First-principles data

Ac₂NSeBr (C2/m, No. 12) | r2SCAN+rVV10 | electron effective mass along b 0.30 m_0 | electron effective mass along a direction 16° from [100] 0.48 m_0 | conduction-band effective mass at 16° from the normal to the (001) plane 0.85 m_0
La2ZrN2Te2 (I4/mmm) | r2SCAN | in-plane (ab) electron effective mass 0.24 m_0